Calculated properties

At the DFT (LDA) level, IrRuTaMg (F-43m) shows a lowest q = 0 optical phonon frequency ν_opt (minus sign if imaginary) of 159.0 cm^-1.
According to DFT (r2SCAN), CaSiSeO6 (P312) has a lowest q = 0 optical phonon frequency ν_opt (minus sign if imaginary) of 193.7 cm^-1, an average ε_∞ of 3.296, a zero-frequency electronic refractive index (directional average) of 1.816 and a double refraction (n_e − n_o) of -0.156.
According to DFT (r2SCAN), ZrPSe (Immm) has a lowest q = 0 optical phonon frequency ν_opt (minus sign if imaginary) of 111.8 cm^-1.
At the BEEF-vdW level, 1T-tantalum diselenide (P-3m1) (+0.8% uniaxial strain along [11-20]) shows a lowest q = 0 optical phonon frequency ν_opt (minus sign if imaginary) of 136.6 cm^-1.
At the DFT (PBEsol) level, alpha-germanium telluride (+5.4% shear strain between [11-20] and [1-100]) shows a lowest q = 0 optical phonon frequency ν_opt (minus sign if imaginary) of 62.22 cm^-1.
According to DFT (r2SCAN), BiLuLi2Te4 (P2/m) has a lowest q = 0 optical phonon frequency ν_opt (minus sign if imaginary) of 34.03 cm^-1, an average ε_∞ of 10.08 and a zero-frequency electronic refractive index (directional average) of 3.175.
According to SevenNet-l3i5 (machine-learned potential), GaCaH5 (P21) (+1% biaxial strain in the (001) plane) has a lowest q = 0 optical phonon frequency ν_opt (minus sign if imaginary) of 55.26 cm^-1.
According to DFT (PBEsol), SnHfSe4 (Cmmm) has a lowest q = 0 optical phonon frequency ν_opt (minus sign if imaginary) of -43.59 cm^-1.
According to DFT (r2SCAN), AlIn3As2Sb2 (Cmm2) has a lowest q = 0 optical phonon frequency ν_opt (minus sign if imaginary) of 45.83 cm^-1.
According to DFT (r2SCAN), ordered Ge1.5Si1.5C (R3m) has a lowest q = 0 optical phonon frequency ν_opt (minus sign if imaginary) of 73.27 cm^-1.
At the DFT (PBEsol) level, Sn2CGe (Fmm2) shows a lowest q = 0 optical phonon frequency ν_opt (minus sign if imaginary) of 53.91 cm^-1.
According to PET-OMat-S (machine-learned potential), In2Ga3As3Bi2 (R3m) has a lowest q = 0 optical phonon frequency ν_opt (minus sign if imaginary) of 26.53 cm^-1.
At the rVV10 level, Ti2S2SeTe (P3m1) shows a lowest q = 0 optical phonon frequency ν_opt (minus sign if imaginary) of 31.12 cm^-1.
According to hybrid DFT (HSE06), Al3V2 (C2/m) has a lowest q = 0 optical phonon frequency ν_opt (minus sign if imaginary) of 192.6 cm^-1.
At the DFT (PBEsol) level, Ir2CaO6 (P-31m) shows a lowest q = 0 optical phonon frequency ν_opt (minus sign if imaginary) of 157.1 cm^-1.
According to DFT (r2SCAN), In7Sn2 (P-31m) (+1.6% biaxial strain in the (11-20) plane, other dimensions held) has a lowest q = 0 optical phonon frequency ν_opt (minus sign if imaginary) of 25.64 cm^-1.